When zirconium titanium nitride (Zr₆TiN₇) [R3̄m] is calculated with GGA-PBE (remark: doubtful: it includes the strain energy of another functional's geometry), the E_f is -1.95 eV atom⁻¹.

When NaHSeO4 [P21/c] is calculated with MACE-MPA-0+D3(BJ) (machine-learned potential), the E_f is -1.28 eV atom⁻¹. Measurements on NaHSeO4 (phase not stated) find a formation enthalpy of -822.23 kJ/mol (single crystal, 298.15 K, solution calorimetry).

We ran r2SCAN+rVV10 on W₄Se₅Te₃ [Cm] (remark: doubtful: it includes the strain energy of another functional's geometry) and found that its E_f is -0.38 eV atom⁻¹.

We ran SCAN on cesium potassium platinum fluoride (CsKPtF₆) [F4̄3m] and found that its E_f is -2.38 eV atom⁻¹.

When TiZrBiNaO₆ [Cm] is calculated with GGA-PBE, the E_f is -2.47 eV atom⁻¹.

We ran GGA-PBE on InKH₂S₂ [Pm] (remark: doubtful: it includes the strain energy of another functional's geometry) and found that its E_f is -0.44 eV atom⁻¹.

We ran GGA-PBEsol on CuGa5S8 [P-42m] and found that its E_f is -0.67 eV atom⁻¹.

When Fe₂BaPSb [I4mm] is calculated with MS2 (remark: doubtful: it includes the strain energy of another functional's geometry), the E_f is -0.38 eV atom⁻¹.

When CaLa₂Hf intermetallic [P3̄m1] is calculated with PET-OMAD-S (machine-learned potential), the E_f is 0.20 eV atom⁻¹.

When ScTa [P-3m1] is calculated with GGA-PBEsol, the E_f is 0.22 eV atom⁻¹.

When rock salt LaP is calculated with r²SCAN (remark: doubtful: it includes the strain energy of another functional's geometry), the E_f is -1.83 eV atom⁻¹. In the lab, it shows a formation enthalpy of -72.2 kcal/mol (NaCl type).

When AsGa₂AlN₄ [P4̄m2] is calculated with PET-OMAD-S (machine-learned potential), the E_f is -0.32 eV atom⁻¹.

When Cr2WMoN4 [Cm] is calculated with PET-OMat-S (machine-learned potential), the E_f is -0.46 eV atom⁻¹.

We ran DFT-LDA on γ-GeTe [Pnma] (remark: doubtful: it includes the strain energy of another functional's geometry) and found that its E_f is -0.07 eV atom⁻¹. When GeTe (R3m) is measured, the formation enthalpy is -7.8 kcal/mol (298 K).

We ran optB88-vdW on Sr3Ru2O7 [I4/mmm] (remark: doubtful: it includes the strain energy of another functional's geometry) and found that its E_f is -2.30 eV atom⁻¹.

When 6H-GeC [P6₃mc] (input structure: variant 2 in space group P63mc) is calculated with revPBE (remark: doubtful: it includes the strain energy of another functional's geometry), the E_f is 0.50 eV atom⁻¹.

We ran r²SCAN on nickel antimonide (Ni₃Sb) [P6₃/mmc] and found that its E_f is -0.08 eV atom⁻¹. In the lab, Ni3Sb (δ, Pmmn) shows a formation enthalpy of -75.3 kJ/mol.

We ran r²SCAN on Ga₂InN₂As [Cm] and found that its E_f is -0.27 eV atom⁻¹.

When Sr₃O₂Te [P3̄m1] is calculated with MACE-MPA-0+D3(BJ) (machine-learned potential), the E_f is -2.37 eV atom⁻¹.

We ran PBE+D3(BJ) on AlCl3 [P321] (remark: doubtful: it includes the strain energy of another functional's geometry) and found that its E_f is -1.41 eV atom⁻¹. Experimentally, AlCl3 (monoclinic, D0_15 type, C2/m) has a formation enthalpy of -705.5 kJ/mol (298 K).

We ran MACE-MPA-0 (machine-learned potential) on aluminum yttrium scandium oxide (Al₂YSc₃O₉) [P3m1] and found that its E_f is -3.21 eV atom⁻¹.

We ran MACE-MPA-0 (machine-learned potential) on Ir2Cu3Al3 [P-6m2] and found that its E_f is -0.35 eV atom⁻¹.

We ran PW91 on chromium manganese oxide (CrMnO₄) [Cmmm] (remark: doubtful: it includes the strain energy of another functional's geometry) and found that its E_f is -1.79 eV atom⁻¹.

When barium nickel gallium fluoride (Ba₂NiGaF₉) [P2₁] is calculated with PBE+U, the E_f is -3.42 eV atom⁻¹.

We ran PBE+U on Mn₂FeAs₂O₉ [I4cm] and found that its E_f is -1.68 eV atom⁻¹.

We ran MS2 on WV6N7 [R-3] (remark: doubtful: it includes the strain energy of another functional's geometry) and found that its E_f is -0.93 eV atom⁻¹.

We ran PET-OMAD-S (machine-learned potential) on Bi4SeS [P3m1] (remark: doubtful: it includes the strain energy of another functional's geometry) and found that its E_f is -0.18 eV atom⁻¹.

When Ir₂PtCuAl₄ intermetallic [Pm] is calculated with GGA-PBE, the E_f is -0.52 eV atom⁻¹.

When VGaCGe [P3m1] is calculated with GGA-PBEsol (remark: doubtful: it includes the strain energy of another functional's geometry), the E_f is 0.33 eV atom⁻¹.

When nickel sulfide (Ni₅S₈) [C2/m] is calculated with GGA-PBE, the E_f is -0.26 eV atom⁻¹.

We ran WC on GeSb₂Se₂Te₂ [Imm2] and found that its E_f is -0.08 eV atom⁻¹.

When ZrMo₂CN₂ [I4/mmm] is calculated with RPBE (remark: doubtful: it includes the strain energy of another functional's geometry), the E_f is -0.30 eV atom⁻¹.